Ta4CN in P312, biaxial ε_∥ = +1.6%, (11-20) plane by GGA-PBEsol → cell length a 5.362 Å, c-axis length 9.982 Å, density 15.26 g/cc, average nearest-neighbor distance 2.153 Å, shortest Ta–neighbor distance in the first coordination shell 2.147 Å, maximum distance from Ta to its first-shell neighbors 2.189 Å